First-principles data

According to vdW-DF-C09, monoclinic I2Br in C2 (+1% uniaxial deformation along [010]) has a calculated direct gap Eg,dir of 1.173 eV.
At the PET-OMat-S (machine-learned potential) level, tetragonal GaAuMg4 in I422 shows a Voigt–Reuss–Hill shear modulus of 18.72 GPa, a polycrystalline Young's modulus (Hill) of 50.48 GPa, an elastic stiffness coefficient c11 of 71.71 GPa, an elastic stiffness coefficient c12 of 54.48 GPa, an elastic stiffness coefficient c13 of 39.56 GPa and an elastic stiffness coefficient c33 of 88.66 GPa.